Computed values

orthorhombic SnPbSi2CGe3 in #25, 1 + 1 superlattice by MACE-MPA-0 (machine-learned potential) → formation energy 0.31 eV per atom
BaLaAl2Si2 in P6/mmm, 2 + 2 superlattice by GGA-PBEsol → formation energy -0.40 eV per atom
tetragonal La2SbF2Br in #99 by revPBE+D3(BJ) (remark: doubtful: it includes the strain energy of another functional's geometry) → formation energy -2.65 eV per atom
rhombohedral Bi2ScAlO6 in #160, 2 + 2 superlattice by GGA-PBEsol → formation energy -2.29 eV per atom
tetragonal Ti2NiCu in #129 by GGA-PBEsol (remark: doubtful: it includes the strain energy of another functional's geometry) → formation energy -0.22 eV per atom
Cs2CdPbBr6 in Fm-3m by GGA-PBEsol → formation energy -1.39 eV per atom
WSSe, sheet by GGA-PBE (remark: doubtful: it includes the strain energy of another functional's geometry) → formation energy -0.70 eV per atom
ReO3-type tungstic oxide by revPBE → formation energy -2.09 eV per atom; vs measured: formation enthalpy -843 kJ/mol (ReO3 type)
ZnCdC2O6 in R-3, 1 + 1 superlattice by SevenNet-l3i5+D3(BJ) (machine-learned potential) → formation energy -1.42 eV per atom
NiRuSi4 in P4/mmm, 1 + 1 superlattice by GGA-PBEsol → formation energy -0.43 eV per atom
Cd3ZnS2Se2 in Pm by GGA-PBE → formation energy -0.63 eV per atom
CrMoN2 in P3m1, 2 + 2 superlattice by DFT-LDA → formation energy -0.87 eV per atom